Crystal, Symmetry, Method, Volume per atom [Å^3/atom]
Mg3Ir2CuIn3, P-62m, r2SCAN+D3(BJ)-ATM, 17.5
Zr4Pd3PtSnGeSi2, Cm, PET-MAD-S 1.6 (machine-learned potential), 19.6
ordered Al2Se2Te0.5S0.5, Pmm2, PET-OMat-S+D3(BJ) (machine-learned potential), 27.0
Na2HOBr, P21/m, HSE06 hybrid DFT, 17.0
In2AlAs2Sb, I-4m2, DFT (PBEsol), 28.2
Li4CaSb2, R-3m, HSE06 hybrid DFT, 21.7
ordered Sn0.5Ge0.5SeS, P1, rev-vdW-DF2, 27.5
Mo5Ag, P2/m, EAM (force field), 16.1